## Al0.6875Ga0.3125P0.625Sb0.375/AlAs1−xPx (x = 0.1875) heterojunction (substrate: GaAs(001))
HSE06 + spin-orbit coupling results
Ec(second layer) - Ec(first layer): -0.147 eV
Ev(first layer) - Ev(second layer): 0.697 eV
computed Eg(first layer): 1.41 eV
computed Eg(second layer): 1.96 eV

## cadmium selenide/HgxCd1−xSe (x = 0.5625) heterojunction (substrate: CdSe(001))
HSE06 + spin-orbit coupling results
Ec(second layer) - Ec(first layer): -0.655 eV
Ev(first layer) - Ev(second layer): -0.330 eV
computed Eg(first layer): 1.39 eV
computed Eg(second layer): 0.403 eV

## potassium tantalate/lead hafnate heterojunction (substrate: NdScO3(001))
a dielectric-dependent hybrid + spin-orbit coupling results
remark: this method failed a lab check: barrier for electrons
Ec(second layer) - Ec(first layer): 0.213 eV

## aluminum nitride/AlxGa1−xN (x = 0.5) heterojunction (substrate: AlN(0001))
HSE06 + spin-orbit coupling results
Ec(second layer) - Ec(first layer): -0.822 eV
computed Eg(first layer): 5.64 eV
computed Eg(second layer): 4.37 eV

## In0.0625Al0.9375As/In0.6875Al0.1875Ga0.125As0.1875P0.8125 on InP(001)
HSE06 + spin-orbit coupling results
Ec(second layer) - Ec(first layer): -0.197 eV
Ev(first layer) - Ev(second layer): 0.0233 eV
computed Eg(first layer): 1.66 eV
computed Eg(second layer): 1.49 eV

## Sr0.5Pb0.5GeO3/NaTa0.5Nb0.5O3 on Sr0.5Pb0.5GeO3(001)
a dielectric-dependent hybrid + spin-orbit coupling results
remark: this method failed a lab check: barrier for electrons
Ec(second layer) - Ec(first layer): 1.49 eV

## Al0.4375Ga0.5625P0.6875Sb0.3125/GaAs0.9375P0.0625 on GaAs(110)
HSE06 + spin-orbit coupling results
Ec(second layer) - Ec(first layer): -0.165 eV
Ev(first layer) - Ev(second layer): 0.0199 eV
computed Eg(first layer): 1.49 eV
computed Eg(second layer): 1.35 eV

## gallium antimonide/In0.8125Al0.1875As0.75Sb0.25 heterojunction (substrate: GaSb(001))
HSE06 + spin-orbit coupling results
Ec(second layer) - Ec(first layer): -0.614 eV
Ev(first layer) - Ev(second layer): 0.458 eV
computed Eg(first layer): 0.589 eV
computed Eg(second layer): 0.434 eV

## germanium/Si1−xGex (x = 0.3125) heterojunction (substrate: Si0.03125Ge0.96875(110))
HSE06 + spin-orbit coupling results
Ec(second layer) - Ec(first layer): -0.266 eV
Ev(first layer) - Ev(second layer): 0.418 eV
computed Eg(first layer): 0.710 eV
computed Eg(second layer): 0.863 eV

## gallium arsenide/InxAl1−xAs (x = 0.25) heterojunction (substrate: In0.25Al0.75As(110))
HSE06 + spin-orbit coupling results
Ec(second layer) - Ec(first layer): 0.569 eV
Ev(first layer) - Ev(second layer): 0.460 eV
computed Eg(first layer): 0.909 eV
computed Eg(second layer): 1.94 eV

## ZnxMg1−xTe (x = 0.4375)/aluminum antimonide heterojunction (substrate: Zn0.4375Mg0.5625Te(110))
HSE06 + spin-orbit coupling results
remark: this method failed a lab check: barrier for electrons
Ec(second layer) - Ec(first layer): -0.103 eV

## Si1−xGex (x = 0.875)/In0.3125Al0.3125Ga0.375P0.875Sb0.125 heterojunction (substrate: Ge(110))
HSE06 + spin-orbit coupling results
remark: this method failed a lab check: barrier for electrons
Ec(second layer) - Ec(first layer): 0.254 eV

## In0.3125Al0.6875As0.8125Sb0.1875/GaAs0.375Sb0.625 on InP(001)
HSE06 + spin-orbit coupling results
Ec(second layer) - Ec(first layer): -0.230 eV
Ev(first layer) - Ev(second layer): -0.623 eV
computed Eg(first layer): 1.50 eV
computed Eg(second layer): 0.648 eV

## In0.375Ga0.625As0.4375Sb0.5625/Al0.25Ga0.75As0.5Sb0.5 on InAs0.875P0.125(001)
HSE06 + spin-orbit coupling results
Ec(second layer) - Ec(first layer): 0.287 eV
Ev(first layer) - Ev(second layer): 0.0599 eV
computed Eg(first layer): 0.355 eV
computed Eg(second layer): 0.702 eV

## InxAl1−xAs (x = 0.75)/indium arsenide heterojunction (substrate: In0.75Al0.25As(001))
HSE06 + spin-orbit coupling results
Ec(second layer) - Ec(first layer): -0.336 eV
Ev(first layer) - Ev(second layer): -0.200 eV
computed Eg(first layer): 0.851 eV
computed Eg(second layer): 0.316 eV

## In0.25Al0.1875Ga0.5625As/GaAs on GaAs(001)
HSE06 + spin-orbit coupling results
Ec(second layer) - Ec(first layer): 0.0342 eV
Ev(first layer) - Ev(second layer): 0.00570 eV
computed Eg(first layer): 1.26 eV
computed Eg(second layer): 1.30 eV

## In0.125Al0.375Ga0.5P/GaAs0.375P0.625 on GaP(001)
HSE06 + spin-orbit coupling results
Ec(second layer) - Ec(first layer): 0.241 eV
Ev(first layer) - Ev(second layer): -0.434 eV
computed Eg(first layer): 2.08 eV
computed Eg(second layer): 1.89 eV

## GaN/In0.25Al0.75N on ZnO(10−10)
HSE06 + spin-orbit coupling results
Ec(second layer) - Ec(first layer): 0.132 eV
computed Eg(first layer): 3.05 eV
computed Eg(second layer): 3.47 eV

## β-Al0.75In0.5Ga0.75O3/β-Ga2O3 on β-Ga2O3(−201)
a dielectric-dependent hybrid + spin-orbit coupling results
Ec(second layer) - Ec(first layer): -0.180 eV
computed Eg(first layer): 4.97 eV
computed Eg(second layer): 5.05 eV

## AgTa0.75Sb0.25O3/KNbO3 on SrTiO3(001)
a dielectric-dependent hybrid + spin-orbit coupling results
remark: this method failed a lab check: barrier for electrons
Ec(second layer) - Ec(first layer): -0.939 eV

## AlxGa1−xAs (x = 0.875)/Al0.875Ga0.125As0.6875Sb0.3125 heterojunction (substrate: In0.1875Ga0.8125As(001))
HSE06 + spin-orbit coupling results
Ec(second layer) - Ec(first layer): 0.0698 eV
Ev(first layer) - Ev(second layer): -0.477 eV
computed Eg(first layer): 1.88 eV
computed Eg(second layer): 1.47 eV

## In0.0625Al0.6875Ga0.25N/aluminum nitride heterojunction (substrate: AlN(0001))
HSE06 + spin-orbit coupling results
Ec(second layer) - Ec(first layer): 0.857 eV
computed Eg(first layer): 4.30 eV
computed Eg(second layer): 5.64 eV

## AlP0.125Sb0.875/InAs on InAs(001)
HSE06 + spin-orbit coupling results
Ec(second layer) - Ec(first layer): -1.27 eV
Ev(first layer) - Ev(second layer): 0.148 eV
computed Eg(first layer): 1.42 eV
computed Eg(second layer): 0.300 eV

## InxAl1−xP (x = 0.5)/aluminum arsenide heterojunction (substrate: AlAs(001))
HSE06 + spin-orbit coupling results
Ec(second layer) - Ec(first layer): 0.0137 eV
Ev(first layer) - Ev(second layer): -0.216 eV
computed Eg(first layer): 2.19 eV
computed Eg(second layer): 1.99 eV